Simulation summary

We ran DFT-PBE on fcc nickel (spins ferromagnetic) and found that its unit-cell parameter a is 3.517 Å, its ρ is 8.960 g/cc and its average nearest-neighbor distance ⟨dNN⟩ is 2.487 Å. Experimentally, Ni (Fm-3m) has a density of 8.9 g/cm³ (fibre). Experimentally, Ni (cubic, Fm-3m) has a = 3.52 Å (300 K).